First-principles data

* MgCdPbHgSe4 (I-4): vdW-DF3-opt1 (remark: doubtful: it includes the strain energy of another functional's geometry) MgCd2HgSe4–MgPb2HgSe4 mixing energy (I-42m endmembers as reference) 3.342 meV per atom